crystal	system	functional	remark	C_Q(⁷¹Ga) [MHz]
amorphous InGaZnO4 (cooled at 3 K/ps)	Ga atom (bonded to 4 O; 2.40 Å from the defect) at interstitial H (charge -1; as a hydroxyl; nearest metals Ga at 2.4 Å, In at 2.4 Å, Zn at 2.4 Å, In at 2.7 Å and Ga at 3.4 Å)	LAK on r2SCAN geometries	such values missed their lab check; a learned potential made the glass; metals trap two of the electrons, and in HSE06 such forms are almost never as stable as charge +1; includes a lasting rearrangement of the glass	-24.2